Zn2SnSiN4 (Pmn21)
functional: r²SCAN+D3(BJ)-ATM
formation energy: -0.55 eV/atom

orthorhombic Zn8N4H3F (C222, #21)
functional: r2SCAN meta-GGA
formation energy: -0.16 eV/atom

Fr2NaAsBr6 (Fm-3m)
functional: PET-MAD-S 1.6+D3(BJ) (machine-learned potential)
formation energy: -1.60 eV/atom

rhombohedral Cs2BrClF12 (R-3, #148)
functional: DFT-LDA
formation energy: -1.89 eV/atom

hexagonal Y3IrNi2Al3 (P-62m, #189)
functional: AM05
formation energy: -0.65 eV/atom

monoclinic NbMoS3Se (Pm, #6)
functional: r2SCAN meta-GGA
remark: doubtful: it includes the strain energy of another functional's geometry
formation energy: -1.03 eV/atom

monoclinic BaZnP (C2/m, #12)
functional: DFT (PBEsol)
formation energy: -0.72 eV/atom

orthorhombic ordered Hf0.5Ti0.5Se2 (Imma, #74)
functional: DFT (PBEsol)
formation energy: -1.20 eV/atom

monoclinic VMo4 (C2/m, #12)
functional: DFT-LDA
remark: doubtful: it includes the strain energy of another functional's geometry
formation energy: -0.06 eV/atom

tetragonal ordered Hg0.5Mg0.5Se (I-42d, #122)
functional: DFT-LDA
remark: doubtful: it includes the strain energy of another functional's geometry
formation energy: -0.71 eV/atom

orthorhombic ScAgSnS4 (Imma, #74)
functional: DFT (PBEsol)
formation energy: -0.93 eV/atom

trigonal Zr3SiS8 (P-3m1, #164)
functional: r²SCAN+rVV10
formation energy: -1.50 eV/atom